| Compound | Space group | System | Theory | Remark | Result |
|---|---|---|---|---|---|
| LiO3Ta | #161 | structure type LiNbO3, equal biaxial tensile strain parallel to (0001), stress-free along the normal | HSE06 on r2SCAN geometries | not checked against measurements; the structure may change to another form before the highest stress; the functionals may not fail in the same way; in r2SCAN an instability sets in before the peak | ideal biaxial strength (estimated at r2SCAN's peak strain) 27.0 GPa |
| GeTe | R3m | polar rhombohedral structure, in biaxial tension in (0001), equal strains in the plane, free along its normal | RPBE | not checked against measurements; in r2SCAN an instability sets in before the peak | ideal biaxial strength (first peak of the true stress) 7.08 GPa; engineering biaxial strain at the peak stress 15 % |